Calculated properties

LuSr$_2$SbO$_6$ (C2/m) by r2SCAN => total magnetic moment per atom 0.00 Bohr magnetons per atom
AuTlF$_6$ (R$\bar{3}$m) by HSE06 => total magnetic moment per atom 0.00 Bohr magnetons per atom
ZnLiNaO$_2$ (P3m1) by r2SCAN => total magnetic moment per atom 0.00 Bohr magnetons per atom
Ta$_2$Bi$_2$CaO$_9$ (Fmm2) by r2SCAN => total magnetic moment per atom 0.00 Bohr magnetons per atom
NbMnSbO$_6$ (P4$_2$nm) by r2SCAN+U => total magnetic moment per atom 0.00 Bohr magnetons per atom
Nb$_2$ClF$_7$ (Cm) by r2SCAN+rVV10 => total magnetic moment per atom 0.00 Bohr magnetons per atom
PdMnF$_4$ (P2$_1$/c) by r2SCAN+U => total magnetic moment per atom 0.50 Bohr magnetons per atom
elpasolite CuKCs$_2$F$_6$ by PBE => total magnetic moment per atom 0.00 Bohr magnetons per atom
TlCuZrSe3 (Cmcm) by PBE => total magnetic moment per atom 0.00 Bohr magnetons per atom
Ra$_2$N$_4$C (C2/m) by r2SCAN (remark: the magnetic order is undecided) => total magnetic moment per atom 0.06 Bohr magnetons per atom
NiBiBa$_2$O$_6$ (Fm$\bar{3}$m) by r2SCAN+U => total magnetic moment per atom 0.10 Bohr magnetons per atom
half-Heusler SnPdZr by HSE06 => total magnetic moment per atom 0.00 Bohr magnetons per atom
Hg9O6Br2 (P-1) by r2SCAN+D4 => total magnetic moment per atom 0.00 Bohr magnetons per atom
Sn$_3$Pt$_{13}$ (Im$\bar{3}$m) by PBE => total magnetic moment per atom 0.00 Bohr magnetons per atom
TaNa$_2$CsSe$_4$ (I$\bar{4}$2m) by r2SCAN => total magnetic moment per atom 0.00 Bohr magnetons per atom
Nb3Te (Pm-3n) by r2SCAN => total magnetic moment per atom 0.00 Bohr magnetons per atom
CrNaCl$_3$ (C2/c) by r2SCAN+U => total magnetic moment per atom 0.80 Bohr magnetons per atom
PdCuCs$_2$F$_6$ (I4/mmm) by r2SCAN+rVV10 => total magnetic moment per atom 0.00 Bohr magnetons per atom
TaWS (P4/nmm) by r2SCAN+rVV10 => total magnetic moment per atom 0.00 Bohr magnetons per atom
Ca$_2$SrSbN (P4/mmm) by r2SCAN => total magnetic moment per atom 0.00 Bohr magnetons per atom
NbScBO (Cmcm) by PBE => total magnetic moment per atom 0.00 Bohr magnetons per atom
RhFeGe (Pnma) by PBE => total magnetic moment per atom 0.00 Bohr magnetons per atom
CaGeB2O6 (C2/c) by r2SCAN => total magnetic moment per atom 0.00 Bohr magnetons per atom
Sr3I2Cl4 (P-3m1) by r2SCAN+rVV10 => total magnetic moment per atom 0.00 Bohr magnetons per atom
VZrF$_6$ (Fm$\bar{3}$m) by r2SCAN => total magnetic moment per atom 0.00 Bohr magnetons per atom
LiAuBr4 (P-42c) by HSE06 => total magnetic moment per atom 0.00 Bohr magnetons per atom
InCuK$_4$Te$_4$ (I222) by r2SCAN+rVV10 => total magnetic moment per atom 0.00 Bohr magnetons per atom
Mn$_3$Cd$_2$Te$_5$ (R3m) by r2SCAN+rVV10 (remark: the magnetic order is undecided) => total magnetic moment per atom 0.00 Bohr magnetons per atom
CuPtPd$_2$ (Cmmm) by PBEsol => total magnetic moment per atom 0.00 Bohr magnetons per atom
Fe4RuRh3 (P4/mmm) by r2SCAN => total magnetic moment per atom 2.27 Bohr magnetons per atom
Ni$_{11}$Mg (C2/m) by r2SCAN => total magnetic moment per atom 0.59 Bohr magnetons per atom
Ti2Ga (I4/mcm) by PBE => total magnetic moment per atom 0.00 Bohr magnetons per atom